Computed values

- Y<sub>3</sub>SiS<sub>2</sub> [Immm]: the RPA on formation and cohesion (on r2SCAN's orbitals) cohesive energy E<sub>coh</sub> from ACFDT-RPA 5.66 eV atom⁻¹, RPA-calculated E<sub>form</sub> -1.86 eV atom⁻¹
- Os5AlSi4 [P4/mmm]: the RPA on formation and cohesion (on r2SCAN's orbitals) cohesive energy E<sub>coh</sub> from ACFDT-RPA 6.78 eV atom⁻¹, RPA-calculated E<sub>form</sub> -0.328 eV atom⁻¹
- Hf-Co-Ga compound Hf<sub>6</sub>CoGa<sub>2</sub> [P-62m]: the RPA on formation and cohesion (on r2SCAN's orbitals) cohesive energy E<sub>coh</sub> from ACFDT-RPA 5.67 eV atom⁻¹
- HfZr2N4 [Cmcm]: the RPA on formation and cohesion (on r2SCAN's orbitals) cohesive energy E<sub>coh</sub> from ACFDT-RPA 6.96 eV atom⁻¹
- Be2Si2As3P [C2]: the RPA on formation and cohesion (on r2SCAN's orbitals) cohesive energy E<sub>coh</sub> from ACFDT-RPA 3.74 eV atom⁻¹
- full-Heusler ScPd<sub>2</sub>Sn: the RPA on formation and cohesion (on r2SCAN's orbitals) cohesive energy E<sub>coh</sub> from ACFDT-RPA 4.54 eV atom⁻¹
- ZrNb<sub>3</sub>C<sub>4</sub> (zirconium niobium carbide) [R-3m]: the RPA on formation and cohesion (on r2SCAN's orbitals) cohesive energy E<sub>coh</sub> from ACFDT-RPA 7.67 eV atom⁻¹
- Ba2Mg(CO3)3 [P31c]: the RPA on formation and cohesion (on r2SCAN's orbitals) cohesive energy E<sub>coh</sub> from ACFDT-RPA 5.58 eV atom⁻¹, RPA-calculated E<sub>form</sub> -2.36 eV atom⁻¹